Simulation summary

[r2SCAN] non-crystalline In-Zn oxide of metal composition In:Zn = 5:1, In atom (bonded to 6 O; 3.53 Å from the defect) at interstitial H (charge -1; as a hydroxyl; nearest metals In at 2.6 Å, In at 3.0 Å, In at 3.0 Å, In at 3.3 Å and In at 3.3 Å) (remark: such values missed their lab check, which had only other elements; a learned potential made the glass; the structure isn't a minimum in HSE06; it may ionize in a larger cell; metals trap two of the electrons, and in HSE06 such forms are almost never as stable as charge +1; includes a lasting rearrangement of the glass): quadrupole coupling constant C_Q of ¹¹⁵In = -176 MHz, EFG tensor asymmetry = 0.60
[r2SCAN] amorphous In-Ga oxide (In:Ga = 2:1), In atom (with a share of the trapped electrons; neighbours O at 2.12, 2.19, 2.25 and 2.57 Å; nearest metal In at 2.81 Å; 5.16 Å from the defect) at interstitial H (charge -1; as a hydroxyl; nearest metals Ga at 2.4 Å, In at 2.6 Å, Ga at 2.8 Å, In at 3.0 Å and In at 3.1 Å) (remark: such values missed their lab check, which had only other elements; a learned potential made the glass; metals trap two of the electrons, and in HSE06 such forms are almost never as stable as charge +1): quadrupole coupling constant C_Q of ¹¹⁵In = -412 MHz, EFG tensor asymmetry = 0.25
[LAK on r2SCAN geometries] non-crystalline In-Zn oxide of metal composition In:Zn = 2:1, In atom (bonded to 4 O; 3.48 Å from the defect) at an O vacancy holding two H (charge +2; as one H on metal and a hydroxyl; the missing O was bonded to 4 In; nearest metals In at 1.9 Å, In at 2.4 Å, In at 2.5 Å, In at 2.9 Å and Zn at 3.5 Å) (remark: such values missed their lab check, which had only other elements; a learned potential made the glass): quadrupole coupling constant C_Q of ¹¹⁵In = 360 MHz
[r2SCAN] non-crystalline In-Ga oxide of metal composition In:Ga = 1:2, In atom (bonded to 5 O; 3.19 Å from the defect) at an O vacancy holding one H (charge -1; as H on metal; the missing O was bonded to 3 Ga; nearest metals Ga at 1.6 Å, Ga at 2.1 Å, Ga at 2.9 Å, In at 3.1 Å and In at 3.4 Å) (remark: such values missed their lab check, which had only other elements; a learned potential made the glass; metals trap two of the electrons, and in HSE06 such forms are almost never as stable as charge +1; includes a lasting rearrangement of the glass): quadrupole coupling constant C_Q of ¹¹⁵In = 278 MHz, EFG tensor asymmetry = 0.56
[HSE06 on r2SCAN geometries] amorphous In-Ga oxide (In:Ga = 3:1), In atom (bonded to 5 O at 2.05 to 2.21 Å), defect-free, quenched sample 6 (remark: such values missed their lab check, which had only other elements; a learned potential made the glass): quadrupole coupling constant C_Q of ¹¹⁵In = 253 MHz
[HSE06 on r2SCAN geometries] In-Ga-Zn oxide (amorphous, 2:3:1 metal atomic ratio), In atom (with a share of the trapped electrons; neighbours O at 2.17, 2.18, 2.19 and 2.20 Å; nearest metal Ga at 2.63 Å; 1.56 Å from the defect) at an O vacancy (charge 0; the missing O was bonded to 1 In, 2 Ga and 1 Zn; nearest metals In at 1.6 Å, Ga at 1.7 Å, Ga at 2.3 Å, Zn at 2.8 Å and Ga at 3.4 Å) (remark: such values missed their lab check, which had only other elements; a learned potential made the glass; the sign means little, as η is near 1): quadrupole coupling constant C_Q of ¹¹⁵In = -219 MHz, EFG tensor asymmetry = 0.98
[LAK on r2SCAN geometries] non-crystalline In-Ga oxide of metal composition In:Ga = 1:1, In atom (bonded to 5 O and 1 H; to 5 O without the defect; 1.94 Å from the defect) at an O vacancy with one H 3.4 Å away (charge -1; as H on metal; the missing O was bonded to 3 In and 1 Ga; the metals nearest to the vacant site are In at 1.5 Å, In at 2.0 Å, Ga at 2.2 Å, In at 3.3 Å and Ga at 3.6 Å) (remark: such values missed their lab check, which had only other elements; a learned potential made the glass; metals trap two of the electrons, and in HSE06 such forms are almost never as stable as charge +1): quadrupole coupling constant C_Q of ¹¹⁵In = 329 MHz
[r2SCAN] In-Ga-Zn oxide (amorphous, 4:1:1 metal atomic ratio), In atom (bonded to 5 O; 2.45 Å from the defect) at an O vacancy (charge 0; the missing O was bonded to 4 In; nearest metals In at 1.8 Å, In at 2.0 Å, In at 2.4 Å, In at 2.7 Å and In at 3.6 Å) (remark: such values missed their lab check, which had only other elements; a learned potential made the glass; it may ionize in a larger cell; the sign means little, as η is near 1): quadrupole coupling constant C_Q of ¹¹⁵In = -247 MHz, EFG tensor asymmetry = 0.94